First-principles data

compound, symmetry, case, theory, remark, result, experiment
Rh5VMg2B2, "P4/mbm, No. 127", -, PBEsol, the magnetic order is undecided, total magnetic moment per atom 0.0 Bohr magnetons per atom, -
IrCrO4, "Cmmm, No. 65", -, time-dependent r2SCAN, -, main peak position of the TDDFT energy-loss function 31.1 eV, -
Ni4ZrP2, "P4_2/mnm, No. 136", -, r2SCAN, -, "ρ(300 K) for 8 nm × 8 nm wire (r2SCAN, SOC-corrected where applicable) 48.8 μΩ-cm; electron transport relaxation time τtr at 300 K (Drude model, r2SCAN, incl. any SOC correction) 10.1 fs; Ziman resistivity ρe-ph at T = 77 K (r²SCAN plus SOC correction, if any) 5.14 μΩ-cm; r2SCAN plasma energy including any spin-orbit correction 3.35 eV; relative increase in electron-phonon resistivity with temperature at 300 K in r²SCAN (spin-orbit correction included, if any) 0.384 % per K; maximum-to-minimum directional resistivity ratio 1.27", -
RuSc2Si2, "C2/m, No. 12", -, r2SCAN, -, average volume per atom 17 A^3/atom, -
Fe4O5, "Cmcm, No. 63", -, r2SCAN+U, -, largest atom-resolved magnetic moment 3.96 μB; magnetic polarization J 0.00 T; ferromagnetic stabilization energy relative to the lowest competing magnetic order -86 meV per magnetic atom, -
α-nitrate of potash, -, -, phonons at Γ and the response to a field (r2SCAN+rVV10), -, static dielectric constant used in AMSET 4.0; polar phonon effective energy ħω_eff 29 meV, -
AgCd2GaSe2S2, Cm, -, r2SCAN+rVV10, -, shear elastic modulus 15 GPa; Young's modulus of elasticity 41 GPa, -
HfMoN2, Pnma, "temperature: 300, mass of: Hf, mass: 88.9", "Boltzmann equation in r2SCAN, with Hf's mass set to 88.9", "without scattering by electrons; metallic, and in good metals electrons carry most of the heat; the lattice part leaves out scattering by electrons, so may be too high", "Tr(κph)/3 at T = 300 K from the phonon Boltzmann equation at the r2SCAN level, with one atomic species assigned a different mass 15.93 W/m-K; largest eigenvalue of κ_lat (r2SCAN, phonon BTE, T = 300 K, one element's mass altered) 21.22 W/m-K; lattice thermal conductivity along the least conductive direction at 300 K (BTE, r2SCAN, one element's atomic mass modified) 13.08 W/m-K; ratio of maximum to minimum directional lattice thermal conductivity at 300 K from the Boltzmann transport equation with r2SCAN and an altered atomic mass for one element 1.62; isotopically pure average lattice thermal conductivity at 300 K (r2SCAN, BTE, one element's mass changed) 16.95 W/m-K; lattice thermal conductivity along the a axis at 300 K from the Boltzmann transport equation in r2SCAN with the atomic mass of one element changed 13.50 W/m-K", -
LiSb3O8, "P2_1/c, No. 14", -, HSE06, -, calculated band gap 3.2 eV, -
chalcopyrite lithium gallium ditelluride, -, (102) surface, r2SCAN, -, specific surface energy 0.3 J/m², -
PdMnO4, "Fdd2, No. 43", -, r2SCAN, -, average volume per atom 10 A^3/atom, -
Hg2ZnS3, Cmc21, -, evGW0, -, calculated band gap 1.4 eV, -
cerium monosulfide (CeS), "Fm-3m, No. 225", (100) surface, r2SCAN, -, vacuum work function 2.1 eV, "CeS (phase not stated): work function 3.66 eV (1500 K, thermionic emission)"
Ga2Se5, I4/m, -, r2SCAN+rVV10, -, total magnetic moment per atom 0.0 Bohr magnetons per atom, -
kappa-phase CoMo4Zr9, -, "(10-10) surface, no spin", r2SCAN, -, specific surface energy 2.0 J/m², -
BiScO3, C2/c, -, Boltzmann equation in r2SCAN, -, "relative coherence contribution to the lattice thermal conductivity at 300 K (BTE, r2SCAN) 19.18 %; ratio of largest to smallest principal lattice thermal conductivity at 300 K from the phonon Boltzmann equation at the r²SCAN level 1.29; κ_lat along the lowest-conductivity axis (T = 300 K, BTE, r²SCAN) 2.25 W/m-K; mean relative phonon linewidth at 300 K (r2SCAN) 3.0 %; average κL at 300 K (BTE, r2SCAN) 2.47 W/m-K", -